Formula & Symmetry & Functional & Log moment slope with log volume & Hydrostatic bulk modulus [GPa] \\
\hline
Sr3Ge2 & P4/mbm & DFT-r2SCAN & 2.60 & 32.4 \\
FePd5P & P4/mmm & DFT-r2SCAN & 0.08 & 183 \\